CrNdB₄ in No. 55
functional: r2SCAN
formation energy from the elements: -0.57 eV/atom

Ga₄ZrY in No. 119
functional: r2SCAN
formation energy from the elements: -0.57 eV/atom

BeCd₃Te₄ in No. 215
functional: r²SCAN+rVV10
formation energy from the elements: -0.48 eV/atom

NaSbO₄H₂ in No. 2
functional: r²SCAN+rVV10
formation energy from the elements: -1.52 eV/atom

La₃RbTe₄ in No. 194
functional: r²SCAN+rVV10
formation energy from the elements: -1.78 eV/atom

FeNi3Si4 in R3
functional: r2SCAN
formation energy from the elements: -0.40 eV/atom

LaGd5Al6O18 in P321
functional: r2SCAN
formation energy from the elements: -3.57 eV/atom

Re2C in P63/mmc
functional: r2SCAN
formation energy from the elements: -0.09 eV/atom

barium aluminum tantalate (Ba₂AlTaO₆) in No. 225
functional: r²SCAN+rVV10
formation energy from the elements: -3.38 eV/atom

Pd₂TlO₄ in No. 88
functional: r2SCAN
formation energy from the elements: -0.67 eV/atom

VAl₂O₄ in No. 74
functional: r²SCAN+U
formation energy from the elements: -3.01 eV/atom

SbAsOSeS in No. 14
functional: r²SCAN+D4
formation energy from the elements: -0.55 eV/atom

hafnium germanate (HfGeO₄) in No. 88
functional: r²SCAN0
formation energy from the elements: -2.89 eV/atom

lutetium monobismuthide (LuBi) in No. 194
functional: r²SCAN+rVV10
formation energy from the elements: -0.91 eV/atom

NaCl-type scandium monoarsenide
functional: r2SCAN
formation energy from the elements: -1.59 eV/atom
measured: formation enthalpy = -65.2 kcal/mol (NaCl structure)

WSi₂N₄ in No. 160
functional: r²SCAN+rVV10
formation energy from the elements: -1.14 eV/atom

Tb6Zr6N11 in P-31m
functional: r2SCAN
formation energy from the elements: -1.87 eV/atom

TaLiB₃ in No. 191, spin-restricted
functional: r2SCAN
formation energy from the elements: -0.56 eV/atom

IrNiBa in No. 74
functional: r2SCAN
formation energy from the elements: -0.03 eV/atom

Ti₁₂Zr₃PdPb₁₆O₄₈ in No. 107
functional: r²SCANh
formation energy from the elements: -2.46 eV/atom

Bi₂Ba₇KSbTe₃ in No. 1
functional: r²SCAN+rVV10
formation energy from the elements: -1.55 eV/atom

AuTaTiB in No. 63
functional: r2SCAN
formation energy from the elements: -0.64 eV/atom

ZnHgSbI in No. 51
functional: HSE06+D3
formation energy from the elements: -0.21 eV/atom

Pb2GaNbO6 in R3
functional: r2SCAN
formation energy from the elements: -2.05 eV/atom